First-principles data

wurtzite zinc oxide (P63mc), Cu_Zn–H_i pair, M_tot = 1 μ_B at q = +1, M_tot = 0 μ_B at q = 0 by DD-r2SCAN + one-dimensional multiphonon theory with HSE06 coupling (remark: other routes probably dominate; depends on where the coupling is taken; such values missed their lab check badly, and real capture can be far faster) -> direct multiphonon capture cross-section at 300 K (hole capture at charge 0) 1.5e-21 cm²
cluster of 2 Mg atoms on Rh(111), lowest-energy geometry found, no chemical reaction with the support by RPBE (remark: the same calculation in r2SCAN+rVV10 missed its lab check) -> binding energy per atom against isolated adatoms (positive if bound) -0.01 eV, energy to detach one atom as an isolated adatom -0.02 eV, energy per atom relative to the bulk metal -0.73 eV, binding energy per atom against free atoms (positive if bound) 2.07 eV